Simulation summary

r²SCAN+D4 with the gap of HSE06, with independent particles predicts that Al2Cd2Te5 [P-3m1, trigonal] has an extinction coefficient k of the film at 248 nm of 2.47 and an optical constant n of the film at a wavelength of 248 nm of 2.18.
r²SCAN with the gap of HSE06, with independent particles predicts that PtPbO2 [Imma, orthorhombic] has an extinction coefficient k of the film at 248 nm of 1.85 and an optical constant n of the film at a wavelength of 248 nm of 2.54.
r²SCAN, with independent particles predicts that Nb15Si4N21 [P-6m2, hexagonal] has an extinction coefficient k of the film at 248 nm of 1.76 and an optical constant n of the film at a wavelength of 248 nm of 2.67.
r²SCAN+rVV10 with the gap of HSE06, with independent particles gives PbLi4Te3 [R-3m, rhombohedral] an extinction coefficient k of the film at 248 nm of 2.06 and an optical constant n of the film at a wavelength of 248 nm of 1.43.
r²SCAN+D4, with independent particles predicts that Ta2TiB3 [Cmcm, orthorhombic] has an extinction coefficient k of the film at 248 nm of 2.38 and an optical constant n of the film at a wavelength of 248 nm of 2.46.
r²SCAN with the gap of HSE06, with independent particles predicts that Pd2ZrS4 [I41/a] has an extinction coefficient k of the film at 248 nm of 2.10 and an optical constant n of the film at a wavelength of 248 nm of 2.90.
r²SCAN with the gap of HSE06, with independent particles predicts that TiHfPbBaS6 [P2_1/m, monoclinic] has an extinction coefficient k of the film at 248 nm of 1.74 and an optical constant n of the film at a wavelength of 248 nm of 2.80.
r²SCAN+U with the gap of HSE06, with independent particles predicts that VMoO5F [P21] has an extinction coefficient k of the film at 248 nm of 1.37 and an optical constant n of the film at a wavelength of 248 nm of 2.90.
r²SCAN+D4, with independent particles gives hexagonal Ge2Sb2Te5 [P-3m1] an extinction coefficient k of the film at 248 nm of 1.99 and an optical constant n of the film at a wavelength of 248 nm of 1.12.
r²SCAN with the gap of HSE06, with independent particles gives ZnHg2Te3 [Cc, monoclinic] an extinction coefficient k of the film at 248 nm of 1.76 and an optical constant n of the film at a wavelength of 248 nm of 2.46.
r²SCAN with the gap of HSE06, with independent particles predicts that TaRbN2 [I-42d, tetragonal] has an extinction coefficient k of the film at 248 nm of 1.56 and an optical constant n of the film at a wavelength of 248 nm of 1.94.
r²SCAN with the gap of HSE06, with independent particles gives butter of antimony [R-3c, rhombohedral] an extinction coefficient k of the film at 248 nm of 1.03 and an optical constant n of the film at a wavelength of 248 nm of 2.66.